| Compound | Space group | System | Theory | Remark | Result |
|---|---|---|---|---|---|
| delafossite copper indium oxide | #166 | - | r²SCAN+rVV10 | - | net moment 0.00 μB per atom |
| trigonal CsBaAuHg3 | #156 | - | GGA-PBEsol | - | net moment 0.00 μB per atom |
| Mg2NbN3 | Cm | - | r2SCAN meta-GGA | - | energy of formation -1.22 eV per atom |
| hexagonal TiMoS2 | #187 | - | r2SCAN meta-GGA | - | density 5.93 g/cm³; energy above competing phases 259 meV/atom; cohesive energy 5.01 eV/atom; states at Fermi level 0.69 per eV per atom |
| orthorhombic BaZrO3 (barium zirconate) | #74 | - | r²SCAN+rVV10 | - | net moment 0.00 μB per atom |
| NbSeCl | R3m | - | r2SCAN meta-GGA | - | density 5.22 g/cm³; energy above competing phases 23 meV/atom; cohesive energy 4.70 eV/atom |
| cubic Cu4TiSe4 | #215 | temperature: 300 | Boltzmann equation in PET-MAD, on a structure that the potential relaxed and DFT didn't | - | mean lattice thermal conductivity at 300 K by the Boltzmann equation in a learned potential 3.08 W/(m K); lattice thermal conductivity in its best direction at 300 K by the Boltzmann equation in a learned potential 3.08 W/(m K); lattice thermal conductivity in its worst direction at 300 K by the Boltzmann equation in a learned potential 3.08 W/(m K); ratio of the best direction's lattice thermal conductivity to the worst's at 300 K by the Boltzmann equation in a learned potential 1.00; mean lattice thermal conductivity with one isotope of each element at 300 K by the Boltzmann equation in a learned potential 3.09 W/(m K); mean width of the phonons, as a share of their frequency, at 300 K by the Boltzmann equation in a learned potential 4.4 % |
| tetragonal AgCuSe (copper silver selenide) | #129 | - | r²SCAN+rVV10 | - | energy of formation -0.10 eV per atom |
| orthorhombic CsYBeSe3 | #63 | - | r²SCAN+rVV10 | - | density 4.53 g/cm³; energy above competing phases 18 meV/atom; cohesive energy 4.51 eV/atom |
| trigonal GeCl2 (germanium dichloride) | #147 | - | HSE06 hybrid DFT | - | calculated band gap 3.60 eV |
| Ba2SrWO6 | R-3 | - | r²SCAN+rVV10 | - | energy of formation -3.06 eV per atom |
| tetragonal HoZnBiO | #129 | temperature: 300, doping: 20 | r2SCAN meta-GGA | 4f levels left out | conductivity mass with 10²⁰ electrons per cm³ at 300 K 0.88 mₑ; complexity factor with 10²⁰ electrons per cm³ at 300 K 1.9; conductivity mass with 10²⁰ holes per cm³ at 300 K 0.37 mₑ; complexity factor with 10²⁰ holes per cm³ at 300 K 1.2; two-signed Seebeck coefficient at 300 K 0 μV/K |
| RbAgTa2O6 | Fm-3m | - | Slack's formula on r²SCAN's elastic constants | - | lattice thermal conductivity at 300 K by Slack's formula 22.0 W/(m K) |
| rhombohedral InSBr (indium sulfide bromide) | #160 | - | HSE06 hybrid DFT | - | calculated band gap 3.04 eV |
| BaSr3H4I4 | P4mm | - | r2SCAN meta-GGA | - | energy of formation -1.38 eV per atom |
| orthorhombic CaMg2Ag | #63 | - | r²SCAN, harmonic | - | lowest optical phonon at Γ (negative if imaginary) by r2SCAN 67 cm⁻¹; highest phonon at Γ without the LO shift by r2SCAN 234 cm⁻¹; lowest phonon among the waves that double the cell (negative if imaginary) by r2SCAN 43 cm⁻¹; most imaginary phonon (negative, or 0 if there is none) by r2SCAN 0 cm⁻¹; top of the phonon spectrum by r2SCAN 239 cm⁻¹; mean phonon frequency by r2SCAN 148 cm⁻¹ |
| orthorhombic LiLaSn2 | #63 | - | GGA-PBEsol | - | resistivity at 300 K of a square wire 8 nm wide 61.8 μΩ cm |
| cubic SrIn3 | #221 | wavelength: 532, thickness: 10 | GGA-PBEsol | - | least plasma energy over polarisations 6.70 eV; reflectance at 532 nm 84 %; plasmonic quality −ε1/ε2 at 532 nm 2.32; lightness L* 93; redness a* -2; yellowness b* 4 |
| monoclinic CaMgBeN2 | #12 | - | r²SCAN with independent particles and HSE06's gap, where absorption reaches 1 per μm | by direct transitions alone, 0.91 eV above the indirect gap | photon energy at which absorption reaches 1 per μm 2.89 eV |
| trigonal Mg3Si2O5(OH)4 | #157 | - | r²SCAN+rVV10 | - | calculated band gap 4.98 eV |
| orthorhombic ZnIBr3 | #70 | - | G0W0@r²SCAN, before the exciton | - | calculated band gap by G0W0, before the exciton 3.38 eV |
| trigonal Li6NiSi2 | #156 | - | r2SCAN meta-GGA | - | volume 13.1 Å³ per atom |
| orthorhombic ScMoB4 | #71 | - | r2SCAN meta-GGA | - | logarithmic mean energy of the phonons that couple in r2SCAN 32.7 meV; London penetration depth without defects in r2SCAN 42 nm; coherence length without defects in r2SCAN 368 nm; spread of the superconducting gap over the Fermi surface in r2SCAN 109 %; product of λ and the phonons' mean square energy in r2SCAN 1048 meV² |
| trigonal SrMn2P2 | #164 | - | r²SCAN+rVV10 | - | net moment 0.00 μB per atom |